Computed values

* NaPSe₄ (Ama2): r2SCAN+rVV10 hole effective mass along the a axis 0.11 m_e, effective mass of holes in the b direction 1.4 m_e, hole effective mass along c 3.1 m_e
* GaTeBr (Cmc2₁): DFT-HSE06 calculated smallest valence-to-conduction band separation at the same k-point 3.01 eV, calculated band gap in the presence of spin-orbit coupling 2.67 eV, calculated SOC-corrected minimum direct gap 2.73 eV
* Al₄Ga₄Mg₅ (I4/m): DFT-r2SCAN unscreened Drude plasma frequency ħω_p 5.58 eV, lowest principal unscreened plasma frequency 5.03 eV, ħω of the lowest plasmon 13.69 eV, Q_LSP (−ε′/ε″) at 633 nm 0.35, fraction of incident sunlight absorbed by an opaque specimen 26 %, luminous transmittance of a 10 nm thick film 9 %
* OsRb₂O₂F₄ (C2/m): DFT-r2SCAN abs(C_Q) for O 4.69 MHz, frequency of the uppermost O NQR line 1.41 MHz, principal component of the electric field gradient at the fluorine site 16.1 ×10²¹ V/m², EFG asymmetry parameter η at the F site 0.19
* Bi₆Ba₈O₂₁ (P1̄): DFT-r2SCAN minimum bismuth–oxygen bond distance d_min 2.03 Å, minimum barium–oxygen bond distance d_min 2.49 Å
* In₂YSr (P4/mmm): DFT-r2SCAN mean atomic volume 29 Å³ per atom
* lead(II) perrhenate (P31m): r2SCAN shifted to the HSE06 gap direct absorption onset at α = 1 μm⁻¹ 5.05 eV, calculated optical absorption onset relative to E_g 0.00 eV, direct absorption onset at α = 10 μm⁻¹ 5.15 eV, direct absorption coefficient at 589 nm 0.00 per μm, ideal solar conversion efficiency of a 0.5 micron thick PV cell without phonon-assisted absorption 0.0 %
* Ni₉NbSc₂ (P4/mmm): DFT-r2SCAN elastic modulus c11 265 GPa, elastic modulus c12 146 GPa, elastic modulus c13 136 GPa, elastic modulus c33 266 GPa, elastic modulus c44 112 GPa, elastic modulus c66 114 GPa
* InSe₂ (Cmcm): DFT-r2SCAN unscreened Drude plasma frequency ħω_p 3.23 eV, lowest principal unscreened plasma frequency 0.70 eV, ħω of the lowest plasmon 15.95 eV, interband transition threshold 0.40 eV, fraction of incident sunlight absorbed by an opaque specimen 63 %, luminous transmittance of a 10 nm thick film 49 %
* Pa₂BiCs₃O₉ (P3̄m1): DFT-r2SCAN calculated SOC-corrected minimum direct gap 1.71 eV
* In₂Zr₂Mg (P4/mbm): DFT-r2SCAN mean atomic volume 23 Å³ per atom
* ZrHf₃Sr₄O₁₂ (P1̄): r2SCAN + SOC SOC-induced valence-band spin splitting 0.00 meV, valence-band spin-splitting constant 0.00 eV Å, Δ_SO (conduction band) 0.17 eV, conduction band spin-splitting energy 0.00 meV, linear spin-splitting coefficient of the conduction band 0.00 eV Å
* SrZnCrP₂O₈ (P1̄): r2SCAN+U minimum phosphorus–oxygen bond distance d_min 1.51 Å, minimum zinc–oxygen bond distance d_min 1.95 Å, minimum chromium–oxygen bond distance d_min 2.00 Å, minimum strontium–oxygen bond distance d_min 2.51 Å
* NbRh5In4 (P4/mmm): DFT-r2SCAN imaginary part of the interband dielectric function at 3 eV 12, imaginary part of the interband dielectric function at 5 eV 8.6
* C₆H₁₇BClN (P2₁): r2SCAN+rVV10 effective mass of holes in the b direction 4.4 m_e
* Ga₂Au₂AgMgY₃ (Amm2): DFT-r2SCAN CIELAB lightness L* 79, CIELAB a* 3, color parameter b* 0.00, C* value in CIELAB color space 3
* Ir₃NiHf₂Si₄ (P4̄m2): DFT-r2SCAN Fermi-level DOS including spin-orbit effects 0.48 per eV per atom, cohesive energy including spin-orbit coupling 6.31 eV per atom
* Pu₂O₅ (C2/c): r2SCAN+U Pu 6d electron count per atom (filled states) 1.4, occupied Pu 6d band center relative to the valence band maximum -3.92 eV, Pu 5f electron count per atom (filled states) 4.9, occupied Pu 5f band center relative to the valence band maximum -1.61 eV, O 2p electron count per atom (filled states) 4.4, occupied O 2p band center relative to the valence band maximum -3.24 eV
* HfLiKTe₃ (P2₁/m): r2SCAN+rVV10 mean Bader charge on potassium atoms 0.81 e, mean Bader charge on lithium atoms 0.86 e, mean Bader charge on hafnium atoms 1.88 e, mean Bader charge on tellurium atoms -1.18 e
* ZrSc₂Rb₂S₆ (C2/m): r2SCAN + SOC SOC-induced valence-band spin splitting 0.00 meV, valence-band spin-splitting constant 0.00 eV Å, conduction band spin-splitting energy 0.00 meV, linear spin-splitting coefficient of the conduction band 0.00 eV Å
* RhIn₃Na₃O₈ (R3̄m): DFT-r2SCAN O 2p electron count per atom (filled states) 5.0, occupied O 2p band center relative to the valence band maximum -2.78 eV
* perovskite-type Rh₃HoB: DFT-r2SCAN formation enthalpy -0.9 eV per atom
* IrRh₄Sc₅ (P4/mmm): DFT-r2SCAN Fermi-level DOS including spin-orbit effects 0.26 per eV per atom, cohesive energy including spin-orbit coupling 5.83 eV per atom
* RhTcNaP₂ (I4̄m2): DFT-r2SCAN reflection dip wavelength λ_dip 740 nm, reflectance R(λ_dip) 41 %